Calculated properties

Formula & Space group & System & Functional & Remark & Work function [eV] \\
\hline
BaCo2B2 & I4/mmm & (101) surface, 13.7 Å film & DFT-LDA & - & 4.1 \\
Sc$_5$Si$_2$Te$_2$ & Cmce, no. 64 & (110) facet, 12.9 Å thick film & hybrid DFT (HSE06) & - & 3.8 \\
YScAgCu & P4mm, no. 99 & (110) facet, 7.2 Å thick film & hybrid DFT (HSE06) & - & 3.3 \\
Pd4Ag5 & I4/mmm & (001) surface, 7.9 Å film & SOGGA & - & 4.8 \\
USiS & P4/nmm, no. 129 & (100) facet, 9.3 Å thick film & DFT-LDA & - & 3.8 \\
C54 TiGe$_2$ & Fddd, no. 70 & (010) facet, 8.5 Å thick film & DFT (PBEsol) & - & 4.5 \\
Cu$_3$In & I4/mmm, no. 139 & (100) facet, 5.7 Å thick film & DFT (r2SCAN) & - & 4.4 \\
TiTaMn & - & (110)-oriented film, t ≈ 11 Å, outermost Mn atoms replaced with Hf & DFT (PBEsol) & - & 4.2 \\
Mg$_2$Au$_3$Bi & P4/mmm, no. 123 & (110) facet, 9.4 Å thick film & MS1 & - & 4.1 \\
Zr$_2$ZnIn & I4/mmm, no. 139 & (100) facet, 4.3 Å thick film & hybrid DFT (HSE06) & - & 3.7 \\
ordered Sn$_{0.25}$Ge$_{0.75}$ & P2/m, no. 10 & (100) facet, H-capped slab of thickness 20.5 Å & WC & doubtful: a label or description may not fit the structure that was computed & 4.2 \\
MoCo$_2$ & P6$_3$/mmc, no. 194 & (10-10) facet, 4.0 Å thick film & DFT (PBEsol) & - & 4.4 \\